DFT results

Au2Se4SiSr (#23)
functional: HSE
computed band gap: 1.34 eV

ditin trioxide (#148)
functional: HSE
computed band gap: 3.27 eV

GeN2Y3 (#194)
functional: HSE
computed band gap: 0.00 eV

Ca3SnSe4 (P4/mmm), start: r²SCAN
functional: GW (G0W0@r2SCAN)
computed band gap: 0.98 eV